formula	space group	case	theory	γ_surf [J m⁻²]
HfGeBr₄Cl₂	P1	(1-22) surface	r²SCAN	0.1